PBEsol gives the (101̄0) surface plane of Mo₂Ni₃P (space group P6₃/mmc) (8.1 Å thick film) a mean distance to the nearest neighbour of 2.372 Å, a distance between the film's outermost nuclei of 6.833 Å and a shortest distance between two atoms of 2.210 Å.

PBEsol predicts that the (101̄0) surface plane of CoZnTe₂ (space group P3̄m1) (14.5 Å thick film) has a mean distance to the nearest neighbour of 2.584 Å, a distance between the film's outermost nuclei of 13.38 Å and a shortest distance between two atoms of 2.515 Å.

r2SCAN gives the (0 0 1) surface plane of Ni₃In₂Bi₂ (space group C2/m) (5.1 Å thick film) a mean distance to the nearest neighbour of 2.547 Å, a distance between the film's outermost nuclei of 3.179 Å and a shortest distance between two atoms of 2.462 Å.

PBE gives the (0 0 1) surface plane of rock-salt ScSb (17.7 Å thick film) a mean distance to the nearest neighbour of 2.908 Å, a distance between the film's outermost nuclei of 14.99 Å and a shortest distance between two atoms of 2.844 Å.